compound & symmetry & system & functional & remark & result \\
\hline
In8PAs7 & R3m & - & DFT (r2SCAN) & - & lattice parameter a 4.302 Å; c 84.28 Å; density 5.436 g/cm^3; average nearest-neighbour interatomic distance 2.627 Å \\
LuGaTe3 & Cmc21 & - & r2SCAN+D3(BJ) & - & electron effective mass 0.27 m_0 \\
Rh$_{2}$AgCu$_{3}$ & P4/mmm, #123 & - & hybrid DFT (HSE06) & - & calculated VBM–CBM gap 0.00 eV \\
ZnHfO$_{3}$ & R$\bar{3}$, #148 & - & WC & - & calculated minimum direct energy gap 4.093 eV \\
ScCuOTe & P4/nmm, #129 & - & DFT (LDA) & - & lowest zone-centre optic mode frequency (negative when imaginary) 65.17 1/cm \\
ordered InCl$_{0.4}$Br$_{0.6}$ & C2/m, #12 & - & rVV10 & doubtful: it includes the strain energy of another functional's geometry & formation energy per atom -0.94 eV atom⁻¹ \\
WAlO$_{4}$ & C2/m, #12 & (010) plane strained biaxially by +1%, remaining dimensions unchanged & DFT (r2SCAN) & - & lowest zone-centre optic mode frequency (negative when imaginary) 155.2 1/cm \\
Ca$_{2}$Zn$_{4}$S$_{2}$TeSe$_{3}$ & C2, #5 & - & DFT-PBEsol & doubtful & mean clamped-ion dielectric constant 6.246; directionally averaged long-wavelength refractive index 2.499 \\
Ga$_{2}$Al$_{2}$P$_{3}$N & P3m1, #156 & - & SevenNet-0 (machine-learned potential) & without LO-TO splitting & ω$_{max}$(Γ) 623 1/cm \\
LiCu$_{3}$ & Pm$\bar{3}$m, #221 & [110], [001] shear strain component = +2.4% & SevenNet-0 (machine-learned potential) & - & lowest zone-centre optic mode frequency (negative when imaginary) 166.7 1/cm \\
ZrSe$_{2}$ (zirconium(IV) selenide) & R$\bar{3}$m, #166 & - & r2SCAN+rVV10 & - & lowest zone-centre optic mode frequency (negative when imaginary) 113.5 1/cm \\
stannite CuZn$_{2}$InS$_{4}$ & - & - & DFT-PBEsol & without LO-TO splitting & ω$_{max}$(Γ) 335 1/cm \\
cubic ruthenium ditelluride & - & - & DFT (r2SCAN) & - & shear modulus (VRH average) 85.40 GPa; aggregate Young's modulus Y (VRH) 207.2 GPa; elastic modulus C$_{11}$ 265.6 GPa; elastic modulus C$_{12}$ 47.95 GPa; elastic modulus C$_{44}$ 72.55 GPa \\
Sr$_{3}$YO & Pm$\bar{3}$m, #221 & - & hybrid DFT (HSE06) & without LO-TO splitting & ω$_{max}$(Γ) 175 1/cm \\
Ta$_{2}$Mo$_{3}$VC$_{3}$ & P3m1, #156 & - & DFT-PBEsol & - & formation energy per atom -0.37 eV atom⁻¹ \\
AlGaO$_{2}$Cl$_{2}$ & Pmm2, #25 & - & AFQMC & - & cohesion energy 4.662 eV atom⁻¹ \\
CrSe$_{2}$ (chromium diselenide) & Pa$\bar{3}$, #205 & lattice fixed to that of CrS$_{2}$ & HISS & - & total magnetic moment per atom 0.69 μ_B/atom \\
Ag$_{5}$Sn & R32, #155 & (10$\bar{1}$0)-plane biaxial strain: +3.6% & DFT-PBEsol & - & density of states within about 0.2 eV of the Fermi energy 0.250 states/eV per atom; ΔE vs. the undeformed cell 19.58 meV/atom; mean biaxial stress (tension positive) 4.883 GPa \\
Fe3MnCo2 & Cmmm & - & DFT-PBEsol & doubtful & total magnetic moment per atom 0.54 μ_B/atom \\
NbMoGe2Si2 & Amm2 & - & hybrid DFT (HSE06) & - & lowest zone-centre optic mode frequency (negative when imaginary) 150.1 1/cm \\
MnSiO3 & R-3 & - & PBEsol+DMFT & - & calculated VBM–CBM gap 5.35 eV \\
Rb$_{2}$Cd$_{2}$F$_{4}$BrCl & I4mm, #107 & at a pressure of 0.5 GPa & DFT (r2SCAN) & - & mean atomic volume 23.2 Å^3/atom \\
ordered Mg$_{0.4}$Cd$_{0.6}$S & I$\bar{4}$m2, #119 & - & OFR2 & - & mean atomic volume 23.8 Å^3/atom \\
Ga$_{7}$As$_{4}$Sb$_{3}$ & R3m, #160 & - & DFT-PBEsol & - & formation energy per atom -0.20 eV atom⁻¹ \\